| compound | space group | system | theory | remark | result |
|---|---|---|---|---|---|
| Cu₄O₃ (copper oxide) | I4₁/amd | W-on-Cu substitution (WCu) (4-fold site), 1-in-16 replacement | r2SCAN | - | mean density of states in a window of roughly ±0.4 eV centred on E_F 0.266 states/eV per atom; spin polarisation near the Fermi level -51.43 %; M_tot per cell 3.342 μ_B; maximum spin magnetic moment on a single atom 0.580 μ_B |
| FePt2 | P-62m | (10-10) surface, 6.4 Å film | r2SCAN | - | magnetic moment per atom 1.39 μB per atom |
| Cu5Sn | Cmmm | (100) surface, 5.7 Å film | HSE03 | doubtful: it includes the strain energy of another functional's geometry | surface energy 1.15 J m⁻² |
| W | Im-3m | Ta substituting for W, 1 in 32 | HSE06 | - | mean density of states in a window of roughly ±0.4 eV centred on E_F 0.303 states/eV per atom |
| powellite (CaMoO₄) | - | (0 0 1) slab, slab thickness = 8.5 Å | r²SCAN+rVV10 | - | CBM depth below vacuum 4.00 eV |
| ordered Sr₀.₈Ca₀.₂S | I4/mmm | - | r2SCAN | - | volume 26.7 Å^3/atom |
| MgBe₂Te₃ (magnesium beryllium telluride) | Cc | - | PBEsol | - | S-wave velocity of the polycrystalline material 2.332 km/s; Debye temperature from elastic wave velocities 263.4 K |
| Si₂Te₂I | P1̄ | sheet, 4 monolayers | LDA | - | CBM depth below vacuum 3.78 eV |
| Nb6VAl | Pm-3 | Hf substituting for V, 1 in 4 | r²SCAN+rVV10 | - | mean density of states in a window of roughly ±0.4 eV centred on E_F 0.990 states/eV per atom |
| RbSnCl₃ (rubidium tin chloride) | P2₁/m | - | r2SCAN | - | volume 33.3 Å^3/atom |
| Ba₄Sn₃TeS₁₂ | Pm | - | r2SCAN | - | absorption edge at α = 10 μm⁻¹ 2.485 eV; reflectance at 589 nm 26.25 %; refractive index at 589 nm 3.070; extinction coefficient at 589 nm 0.294; refractive index at 193 nm 2.044; extinction coefficient at 193 nm 2.101 |
| triclinic BiTaO₄ | - | Fe-on-Ta substitution (FeTa) (site 1 of 2), 1-in-4 replacement | HSE06 | - | lattice parameter along the a axis 5.516 Å; lattice parameter b 7.586 Å; unit-cell edge length c 7.738 Å; doped-site bond distance d_avg, averaged over the 6 nearest neighbours 1.863 Å; per-atom volume change ΔV/V_0 -3.874 % |
| Fe2AlGe | Fm-3m | Cr substituting for Fe, 1 in 16 | PBEsol | doubtful | M_tot per cell 3.198 μ_B |
| Ba2F2BrI | P4mm | neutral Br vacancy, 24-atom cell, from the pure elements | r²SCAN+D3(BJ)-ATM | - | formation energy E_f 4.72 eV |
| Mg₃La₃IrPd₂ intermetallic | P6̄2m | - | PET-OMat-S (machine-learned potential) | - | lowest optical phonon frequency at Γ (imaginary shown as negative) 72.31 1/cm |
| L12 VPd₃ | - | (1 1 1) slab, slab thickness = 4.4 Å | r²SCAN+SOC | - | mean density of states in a window of roughly ±0.2 eV centred on E_F 0.788 states/eV per atom; maximum spin magnetic moment on a single atom 2.043 μ_B; magnitude of the largest atomic orbital magnetic moment 0.020 μ_B |
| LiOH | P4/nmm | neutral missing O atom (VO), 24-atom host supercell | LDA | - | computed widest band gap in the vicinity of the Fermi level 3.995 eV; computed energy gap between occupied and unoccupied states 3.995 eV |
| CoNi₃Si₄ (cobalt nickel silicide) | R3 | neutral Si on the Ni site (SiNi), relative to the pure elements, supercell of 32 atoms | PBEsol | - | formation energy E_f 3.95 eV |
| Sc₄AsSe₄ | I4/m | - | PBEsol | - | ΔH_f -1.62 eV/atom |
| FrCuO2 | Cmcm | - | HSE06 | - | computed min. direct gap 3.266 eV; direction-averaged hole mass m_h (harmonic mean) 2.906 m_e |
| ordered Zn₀.₅Hg₀.₅S | Pmc2₁ | - | PBEsol | - | electron band mass 0.08 m_e |
| Ni₂Ge (nickel germanide) | P6₃/mmc | - | PBEsol | - | mean density of states in a window of roughly ±0.4 eV centred on E_F 0.565 states/eV per atom |
| AcZnPO | P4/nmm | - | SevenNet-l3i5 (machine-learned potential) | - | K_0 98 GPa |
| Sr₄PdAu₃Zn₄ intermetallic | Pm | - | PET-OMat-S (machine-learned potential) | - | K_0 46 GPa |